Computed values

reduced-density amorphous InGaZnO4 (ρ = 4.75 g cm⁻³), O atom (bonded to 2 Ga and 1 Zn; 2.91 Å from the defect) at an O vacancy (charge 0; the missing O was bonded to 2 In and 1 Ga; nearest metals Ga at 1.4 Å, In at 1.7 Å, In at 2.3 Å, Ga at 3.3 Å and Zn at 3.8 Å); HSE06 on r²SCAN geometries (remark: such values missed their lab check; a learned potential made the glass); ¹⁷O quadrupolar coupling constant C_Q -4.72 MHz